DFT results

zincblende AlP
functional: PET-MAD-S 1.6 (machine-learned potential)
average κL at 300 K: 115.9 W/(m K)
κl,avg (300 K, no isotope scattering): 115.9 W/(m K)
observed: thermal conductivity 92 W/(m K) (sphalerite, 300 K)

BaMg2Sb2 (space group P-3m1), -1.6% biaxial strain in the (0001) plane
functional: PET-OMAD-S+D3(BJ) (machine-learned potential)
average κL at 300 K: 6.893 W/(m K)
300 K lattice thermal conductivity (LTC) transverse to the c axis: 6.315 W/(m K)
κL,c(300 K): 8.049 W/(m K)
κl,avg (300 K, no isotope scattering): 7.009 W/(m K)

CuAu-ordered GaAlAs2 (space group P-4m2, #115)
functional: PET-MAD-S 1.6 (machine-learned potential)
average κL at 300 K: 40.86 W/(m K)
300 K lattice thermal conductivity (LTC) transverse to the c axis: 42.41 W/(m K)
κL,c(300 K): 37.77 W/(m K)
κl,avg (300 K, no isotope scattering): 41.62 W/(m K)
observed: Al0.5Ga0.5As (alloy, F-43m): thermal conductivity 11 W/(m K) (alloy)

Mg2SiO4 (space group Fd-3m), at 7.5 GPa
functional: PET-MAD-S 1.6 (machine-learned potential)
average κL at 300 K: 47.05 W/(m K)
κl,avg (300 K, no isotope scattering): 48.86 W/(m K)
observed: Mg2SiO4 (forsterite, Pnma) at ambient pressure: thermal conductivity 3 W/(m K) (ceramic, approximate typical value)